DFT results

## Cu1 Mg1 Y1 (space group P-62m, no. 189)
DFT-r2SCAN results
states at the Fermi level: 0.77 per eV per atom

## Mg2 Pt3 Sc3 (space group P6_3/mcm, no. 193)
DFT-r2SCAN results
states at the Fermi level: 0.68 per eV per atom

## Cr1 Mn2 Te6 Ti1 (space group R3, no. 146)
r2SCAN+rVV10 results
states at the Fermi level: 0.35 per eV per atom

## C1 La3 O2 (space group P-3m1, no. 164)
DFT-r2SCAN results
states at the Fermi level: 0.24 per eV per atom